{"compound": "Ga2In2BAs5 (1 0 0)", "space_group": "I-4m2", "system": "slab thickness = 5.9 Å", "method": "TASK", "computed electronic band gap [eV]": 0.00}
{"compound": "Pt5Al", "space_group": "P4/mmm", "system": "(110) surface, 9.8 Å film", "method": "r²SCAN+SOC", "computed electronic band gap [eV]": 0.00}
{"compound": "MnV10", "space_group": "C2/m", "method": "HISS", "computed electronic band gap [eV]": 0.00}
{"compound": "ZnMoF6", "space_group": "C2/m", "system": "sheet, 1 layer", "method": "r2SCAN", "computed electronic band gap [eV]": 0.58}
{"compound": "ordered Ba0.5Sr0.5NiO3", "space_group": "P-6m2", "method": "LDA+U", "computed electronic band gap [eV]": 1.44}
{"compound": "AlAuTa2", "space_group": "I4/mmm", "method": "LDA", "computed electronic band gap [eV]": 0.00}
{"compound": "ScTe (11-20)", "space_group": "P63/mmc", "system": "slab thickness = 8.1 Å", "method": "r2SCAN", "computed electronic band gap [eV]": 0.00}
{"compound": "CdPb5S6 (0 1 0)", "space_group": "C2/m", "system": "slab thickness = 12.3 Å", "method": "r2SCAN", "computed electronic band gap [eV]": 1.62}
{"compound": "ordered LiHf0.75Ti0.25RhPb", "space_group": "P-43m", "method": "PBEsol", "computed electronic band gap [eV]": 1.22}
{"compound": "Rh8Cu", "space_group": "I4/mmm", "system": "(110) surface, 11.3 Å film", "method": "r2SCAN", "computed electronic band gap [eV]": 0.00}
{"compound": "Al6Ga2Co (10-10)", "space_group": "P-62m", "system": "slab thickness = 17.8 Å", "method": "HSE06", "computed electronic band gap [eV]": 0.00}
{"compound": "GaAl2Zn2AuY3", "space_group": "Amm2", "method": "BEEF-vdW", "computed electronic band gap [eV]": 0.00}
{"compound": "NiWP2", "space_group": "P63/mmc", "system": "(10-10) surface, 14.4 Å film", "method": "HSE06", "computed electronic band gap [eV]": 0.00}
{"compound": "Co4ScSb2", "space_group": "P42/mnm", "method": "LDA", "computed electronic band gap [eV]": 0.00}
{"compound": "PtYP", "space_group": "P-6m2", "method": "LDA", "computed electronic band gap [eV]": 0.00}
{"compound": "ordered Cd0.2Hg0.4Zn0.4Te (1 0 0)", "space_group": "I-4m2", "system": "slab thickness = 4.5 Å", "method": "LDA", "computed electronic band gap [eV]": 1.87}